Computed values

At the PBEsol level, a (100)-oriented Li2Sr2CTe surface (Pmn21, orthorhombic) (6.2 Å thick film) shows an electron affinity χ of 2.90 eV.
According to PBE+D3(BJ), a two-dimensional (2D) nanosheet of Bi3SbS6 (remark: doubtful) has an electron affinity χ of 4.35 eV.
According to HSE06, a sheet of GeTiO3 (R-3) (2 layers) has an electron affinity χ of 3.53 eV.
In experiments on BN (cubic, F-43m), the electron affinity is -0.3 eV. According to optB86b-vdW, a two-dimensional (2D) nanosheet of boron nitride (P-6m2, hexagonal) (2-layer stack) (remark: doubtful) has an electron affinity χ of 1.68 eV.
At the PBE+D3 level, the (11-20) surface of magnesium cadmium zinc telluride MgCdZnTe3 (P3m1, trigonal) (6.8 Å thick film) shows an electron affinity χ of 3.59 eV.
According to PBEsol, a (100) thin film of hafnium oxide (approximately 9 Å thick, with Ti on the outermost Hf sites) has an electron affinity χ of 4.28 eV.
At the LDA level, the (11-20) surface of delafossite AgAlO2 (R-3m) (8.6 Å film) shows an electron affinity χ of 4.11 eV.
At the PBEsol level, a (100)-oriented orthorhombic zinc silicon nitride surface (Pna21, orthorhombic) (13.1 Å thick film) shows an electron affinity χ of 3.52 eV.
According to PBE, the (11-20) surface of ScGaN2 (P3m1) (5.1 Å film) has an electron affinity χ of 2.93 eV.
At the PBE level, a (11-20)-oriented Pb3SSeTe surface (P3m1, trigonal) (8.6 Å thick film) shows an electron affinity χ of 3.59 eV.
According to PBEsol, a (001) thin film of strontium hydride (approximately 14 Å thick, with Cl on the outermost H sites) has an electron affinity χ of 2.48 eV.
At the PBE0@PBE level, a (010)-oriented ordered Sn0.5Ge0.5N surface (Ima2, orthorhombic) (11.7 Å thick film) shows an electron affinity χ of 3.22 eV.